Simulation summary

- γ-InSe:P (R3m) with 3.12% of Se replaced by P (5.3 × 10^20 cm^-3), bulk van der Waals crystal, ordered neutral dopants on the site next to 3 In in the layer's lower half along z, lattice fixed at undoped-host r2SCAN+rVV10 values, 3m site, without spin-orbit coupling: r2SCAN on r2SCAN+rVV10 geometries (remark: the same calculation in HSE06 missed its lab check; another form is close in energy, and other methods may prefer it) rise of the absorption edge 0.506 eV, optical effective mass of the holes 0.556 m_e, unscreened plasma energy 1.15 eV
- Nb-substituted R3m InGaZnO₄ (Ga-site fraction 4%, dopant density 4.9×10²⁰ cm⁻³), periodically doped crystal, Ga and Zn segregated by layer, neutral dopants in a Cs configuration, cell held at the pristine r2SCAN size and shape, no spin-orbit interaction: LAK on r2SCAN geometries (remark: the same calculation in HSE06 missed its lab check) rise of the absorption edge (undoped host with as many electrons in rigid bands) 1.119 eV, optical effective mass (undoped host with as many electrons in rigid bands) 0.417 m_e, unscreened plasma energy (undoped host with as many electrons in rigid bands) 1.80 eV
- heavily Hf-doped GaN (P6₃mc) at a doping level of 6.1×10²⁰ cm⁻³ (1.39% of Ga replaced), regularly spaced neutral dopants, constrained to the pristine r2SCAN cell, no SO coupling: LAK on r2SCAN geometries (remark: the same calculation in HSE06 missed its lab check) rise of the absorption edge (undoped host with as many electrons in rigid bands) 1.049 eV, optical effective mass (undoped host with as many electrons in rigid bands) 0.373 m_e, unscreened plasma energy (undoped host with as many electrons in rigid bands) 1.50 eV
- AlN (P63mc) with O on 6.25% of the N sites (3.0×10²¹ cm⁻³), periodic array of neutral dopants, at the undoped r2SCAN lattice, no spin-orbit coupling: LAK on r2SCAN geometries (remark: the same calculation in HSE06 missed its lab check) rise of the absorption edge (undoped host with as many electrons in rigid bands) 1.119 eV, optical effective mass (undoped host with as many electrons in rigid bands) 0.553 m_e, unscreened plasma energy (undoped host with as many electrons in rigid bands) 2.74 eV
- F-43m InAs containing 5.6×10²⁰ cm⁻³ of Sn_As defects (3.12% of As sites), periodic impurity array (q = 0), undoped r2SCAN+rVV10 latt. params., w/o SOC: TASK on r2SCAN geometries (remark: the same calculation in HSE06 missed its lab check) rise of the absorption edge (undoped host with as many holes in rigid bands) 0.365 eV, optical effective mass (undoped host with as many holes in rigid bands) 0.460 m_e, unscreened plasma energy (undoped host with as many holes in rigid bands) 1.29 eV
- GaN (P63mc) with Ti on 6.25% of the Ga sites (2.7×10²¹ cm⁻³), periodic array of neutral dopants, at the undoped r2SCAN lattice, site symmetry m, no spin-orbit coupling: r2SCAN (remark: the same calculation in HSE06 missed its lab check; another form is close in energy, and other methods may prefer it; dopant states pin the Fermi level, so the carrier count is an estimate) rise of the absorption edge (undoped host with as many electrons in rigid bands) 0.716 eV, optical effective mass (undoped host with as many electrons in rigid bands) 0.301 m_e, unscreened plasma energy (undoped host with as many electrons in rigid bands) 1.12 eV
- heavily Si-doped InN (P6₃mc) at a doping level of 8.9×10²⁰ cm⁻³ (2.78% of In replaced), regularly spaced neutral dopants, constrained to the pristine r2SCAN cell, no SO coupling: r2SCAN (remark: the same calculation in HSE06 missed its lab check) rise of the absorption edge (undoped host with as many electrons in rigid bands) 1.741 eV, optical effective mass (undoped host with as many electrons in rigid bands) 0.426 m_e, unscreened plasma energy (undoped host with as many electrons in rigid bands) 1.70 eV
- MgZnO₂(Pmc21):Si_Mg 6.25%, 1.3×10²¹ cm⁻³, long-range-ordered alloy, regularly spaced neutral dopants, constrained to the pristine r2SCAN cell, no SO coupling: r2SCAN (remark: the same calculation in HSE06 missed its lab check) rise of the absorption edge (undoped host with as many electrons in rigid bands) 1.588 eV, optical effective mass (undoped host with as many electrons in rigid bands) 0.601 m_e, unscreened plasma energy (undoped host with as many electrons in rigid bands) 2.46 eV
- GaSb (F-43m) with 6.25% of the Sb atoms replaced by C (1.1×10²¹ cm⁻³), periodic impurity array (q = 0), undoped r2SCAN+rVV10 latt. params., w/o SOC: TASK on r2SCAN geometries (remark: the same calculation in HSE06 missed its lab check) rise of the absorption edge (undoped host with as many holes in rigid bands) 0.732 eV, optical effective mass (undoped host with as many holes in rigid bands) 0.334 m_e, unscreened plasma energy (undoped host with as many holes in rigid bands) 2.13 eV
- γ-InSe:Cl (R3m) with 3.12% of Se replaced by Cl (5.3 × 10^20 cm^-3), bulk layered crystal, neutral periodic doping, site neighboring 3 In on the upper (+z) half of its layer, lattice not relaxed after doping (undoped r2SCAN+rVV10), without SOC: LAK on r2SCAN+rVV10 geometries (remark: the same calculation in HSE06 missed its lab check; the sampled k-points may miss some valleys) rise of the absorption edge (undoped host with as many electrons in jellium) 0.749 eV, optical effective mass (undoped host with as many electrons in jellium) 0.352 m_e, unscreened plasma energy (undoped host with as many electrons in jellium) 1.44 eV
- Cd-doped GaAlAs₂ (P-4m2, 1.4×10²¹ cm⁻³, 12.5% of Ga sites substituted), long-range-ordered alloy, regularly spaced neutral dopants, constrained to the pristine r2SCAN cell, no SO coupling: LAK on r2SCAN geometries (remark: the same calculation in HSE06 missed its lab check) rise of the absorption edge 0.309 eV
- InSb (F-43m) with Mg on 3.12% of the In sites (4.5×10²⁰ cm⁻³), periodic array of neutral dopants, at the undoped r2SCAN+rVV10 lattice, no spin-orbit coupling: r2SCAN (remark: the same calculation in HSE06 missed its lab check) rise of the absorption edge (undoped host with as many holes in rigid bands) 0.404 eV, optical effective mass (undoped host with as many holes in rigid bands) 0.375 m_e, unscreened plasma energy (undoped host with as many holes in rigid bands) 1.29 eV
- γ-InSe (R3m) with Br on 3.12% of the Se sites (5.3×10²⁰ cm⁻³), bulk layered crystal, periodic array of neutral dopants, site beside 3 In (in its layer's upper half, along z), at the undoped r2SCAN+rVV10 lattice, site symmetry 3m, no spin-orbit coupling: r2SCAN on r2SCAN+rVV10 geometries (remark: the same calculation in HSE06 missed its lab check; another form is close in energy, and other methods may prefer it) rise of the absorption edge (undoped host with as many electrons in rigid bands) 0.881 eV, optical effective mass (undoped host with as many electrons in rigid bands) 0.345 m_e, unscreened plasma energy (undoped host with as many electrons in rigid bands) 1.46 eV
- InP (F-43m) with 6.25% of the In atoms replaced by Hg (1.2×10²¹ cm⁻³), periodic impurity array (q = 0), undoped r2SCAN+rVV10 latt. params., w/o SOC: r2SCAN (remark: the same calculation in HSE06 missed its lab check) rise of the absorption edge (undoped host with as many holes in rigid bands) 0.519 eV, optical effective mass (undoped host with as many holes in rigid bands) 0.540 m_e, unscreened plasma energy (undoped host with as many holes in rigid bands) 1.77 eV
- cubic ZnS (F-43m) doped with Cl on 6.25% of the S sites (1.6×10²¹ cm⁻³), regularly spaced neutral dopants, constrained to the pristine r2SCAN cell, no SO coupling: LAK on r2SCAN geometries (remark: the same calculation in HSE06 missed its lab check; the sampled k-points may miss some valleys) rise of the absorption edge (undoped host with as many electrons in jellium) 1.224 eV, optical effective mass (undoped host with as many electrons in jellium) 0.520 m_e, unscreened plasma energy (undoped host with as many electrons in jellium) 2.06 eV
- crystalline GaAlAs₂ (P-4m2) with 3.4×10²⁰ cm⁻³ of Be impurities at 3.12% Ga-site occupancy, long-range-ordered alloy, regularly spaced neutral dopants, constrained to the pristine r2SCAN cell, no SO coupling: r2SCAN (remark: the same calculation in HSE06 missed its lab check) rise of the absorption edge (undoped host with as many holes in rigid bands) 0.169 eV, optical effective mass (undoped host with as many holes in rigid bands) 0.467 m_e, unscreened plasma energy (undoped host with as many holes in rigid bands) 1.00 eV
- ZnO (hexagonal, P63mc) with 6.25% As occupancy on the Zn site (2.6×10²¹ cm⁻³), periodic neutral dopants, r2SCAN lattice of the undoped material, dopant site symmetry m, SOC not included: TASK on r2SCAN geometries (remark: the same calculation in HSE06 missed its lab check) rise of the absorption edge (undoped host with as many electrons in rigid bands) 1.948 eV, optical effective mass (undoped host with as many electrons in rigid bands) 0.559 m_e, unscreened plasma energy (undoped host with as many electrons in rigid bands) 2.55 eV
- ZnTe (F-43m) with 6.25% of the Te atoms replaced by Br (1.1×10²¹ cm⁻³), periodic impurity array (q = 0), undoped r2SCAN+rVV10 latt. params., w/o SOC: r2SCAN (remark: the same calculation in HSE06 missed its lab check; the sampled k-points may miss some valleys) rise of the absorption edge (undoped host with as many electrons in jellium) 0.759 eV, optical effective mass (undoped host with as many electrons in jellium) 0.282 m_e, unscreened plasma energy (undoped host with as many electrons in jellium) 2.33 eV
- GaSb (F-43m) with 6.25% of the Sb atoms replaced by Se (1.1×10²¹ cm⁻³), periodic impurity array (q = 0), undoped r2SCAN+rVV10 latt. params., w/o SOC: TASK on r2SCAN geometries (remark: the same calculation in HSE06 missed its lab check; the sampled k-points may miss some valleys) rise of the absorption edge (undoped host with as many electrons in jellium) 0.744 eV, optical effective mass (undoped host with as many electrons in jellium) 0.202 m_e, unscreened plasma energy (undoped host with as many electrons in jellium) 2.74 eV
- MgZnO₂(Pmc21):Ce_Mg 6.25%, 1.3×10²¹ cm⁻³, long-range-ordered alloy, regularly spaced neutral dopants, constrained to the pristine r2SCAN cell, no SO coupling: r2SCAN (remark: the same calculation in HSE06 missed its lab check; dopant states pin the Fermi level, so the carrier count is an estimate) rise of the absorption edge (undoped host with as many electrons in rigid bands) 1.018 eV, optical effective mass (undoped host with as many electrons in rigid bands) 0.488 m_e, unscreened plasma energy (undoped host with as many electrons in rigid bands) 1.78 eV
- rhombohedral InGaZnO₄ (R3m) with Y substituting for 11.1% of the Zn (1.4×10²¹ dopants per cm³), ordered uncharged dopants in a crystal with separate gallium and zinc layers, r2SCAN-optimized lattice of the undoped material, spin-orbit effects ignored: TASK on r2SCAN geometries (remark: the same calculation in HSE06 missed its lab check) rise of the absorption edge (undoped host with as many electrons in rigid bands) 1.265 eV, optical effective mass (undoped host with as many electrons in rigid bands) 0.476 m_e, unscreened plasma energy (undoped host with as many electrons in rigid bands) 1.99 eV
- F-43m ZnSe containing 6.9×10²⁰ cm⁻³ of As_Se defects (3.12% of Se sites), regularly spaced neutral dopants, constrained to the pristine r2SCAN cell, no SO coupling: r2SCAN (remark: the same calculation in HSE06 missed its lab check) rise of the absorption edge 0.122 eV